Computed values

SrLaAg2P2 in #164
functional: PET-MAD-S 1.6 (machine-learned potential)
lowest q = 0 optical phonon frequency ν_opt (minus sign if imaginary): 81.00 cm-1